1. amorphous InGaZnO4 of low density (5.53 g/cm³), Zn atom (bonded to 4 O at 1.97 to 2.05 Å), defect-free, quenched sample 5: LAK on r2SCAN geometries (remark: such values missed their lab check; a learned potential made the glass) nuclear quadrupole coupling constant C_Q of ⁶⁷Zn -17.4 MHz
2. gas-phase reaction e + Ni(CO)₃(PH₃) → CO⁺ + Ni(CO)₂(PH₃) + 2e: PBE0-D3(BJ)//ωB97X-D3(BJ) (remark: not checked against measurements) 0 K thermochemical limit for the reaction 15.22 eV
3. WBr₂⁺ formation from gas-phase WClBr₂ (e⁻ + WClBr₂ → WBr₂⁺ + Cl + 2e⁻): PBE0-D3(BJ)//ωB97X-D3(BJ) (remark: not checked against measurements) 0 K thermochemical limit for the reaction 12.28 eV
4. alpha-quartz SiO2 in P3221, Cd on Si's site, in its lowest form at each charge: DD-r2SCAN (remark: not checked against measurements) trap level Et − Ev (-1/-2) 5.02 eV, rate of change with pressure of ET − EV for the (-1/-2) level -16 meV/GPa, pressure coefficient of the (-1/-2) transition level relative to the conduction band, as depth below the CBM 145 meV/GPa
5. uncovered TiN(100) vs. amorphous Si₃N₄ functionalized with NH₂ at 4.3/nm² and NH at 4.3/nm², initial uptake of RuO4 after the inhibitor pyrrole (100 Pa; a full layer wherever it stays), precursor at 10 Pa: transition-state theory on rev-vdW-DF2//r2SCAN+rVV10 (no better than guessing on published processes) (remark: this method missed its lab check on sticking probabilities; first steps on ideal surfaces, not a film's selectivity; one patch of a glass that a learned potential made; the slab has a lower form; this approach missed its lab check on selectivity; uptake on Si3N4 is rough; uptake on TiN(100) may be too high) lg of the uptake rate on TiN(100) relative to that on Si₃N₄, at 150 °C 9.5, lg of the uptake rate on TiN(100) relative to that on Si₃N₄, at 250 °C 9.0
6. Si(001)-(2×1):H surface, apart from the reacting sites, reaction BH3(g) → BH2* + H* (dissociative adsorption) at neighbouring atoms of two dimers in one row (bare Si and bare Si), 2.36 nm² cell: ωB97M-V//r2SCAN+rVV10 (remark: not checked against measurements) E(product) − E(separated reactants) -2.61 eV
7. the reaction SiHCl2* → SiCl2* + H* on Si-terminated MnP-type RhSi(011) (axes b < a < c): rev-vdW-DF2 (remark: not checked against measurements) ΔEr (each adsorbed species calculated separately) -0.15 eV
8. the second transition state in the aqueous oxidation of the Si-Si bond of Si(OH)-Si under the dimer of a nine-atom cage cut from Si(100) and capped with H (a cluster model of silicon) by H2O2, 3 further explicit waters, etchant at 1 mol/L, multistep oxidation; at this point: Si-O forms, Si-Si breaks, O-O breaks and 3 H transfers: ωB97M-V/SMD//B3LYP-D4 bond order (Wiberg) of the Si–Si linkage to the departing fragment 0.71, charge of the central Si in Knizia's intrinsic atomic orbital scheme 0.78 e, IAO charge q(Si) of the leaving atom 0.12 e
9. surface reaction MoOBr₂_ads → MoBr₂_ads + O_ads on single-crystal Mo(111): r2SCAN+rVV10//rev-vdW-DF2 (remark: this method puts whole depositions too far uphill) ΔEr (each adsorbed species calculated separately) -0.01 eV
10. the gas-phase dissociative electron attachment e⁻ + HfI3 → HfI2⁻ + I: ωB97M-V//ωB97X-D3(BJ) (remark: not checked against measurements; includes a large, rough spin-orbit shift) 0 K thermochemical limit for the reaction 1.99 eV
11. wurtzite AlN with Mg on 12.5% of the cation sites and Zr on 12.5% of the cation sites, with the dopants filling whole columns along c, stress-free, Al36Mg6Zr6N48 cell, single domain: DFT-r2SCAN (remark: not checked against measurements) 33 component of the piezoelectric stress tensor e 1.93 C/m², 31 component of the piezoelectric stress tensor e -0.69 C/m², 15 component of the piezoelectric stress tensor e -0.28 C/m², e31,f piezoelectric coefficient of a substrate-clamped film -1.44 C/m²
12. H-covered 4H-SiC(000-1), neutral As atom on Si's site, 0.98 nm² cell: rev-vdW-DF2//r2SCAN+rVV10 (remark: r2SCAN+rVV10 missed its lab check; a state is metallic, and so sensitive to the k-mesh; a structure isn't fully relaxed) segregation energy from the sixth atomic layer to the second atomic layer (negative if favourable) 0.18 eV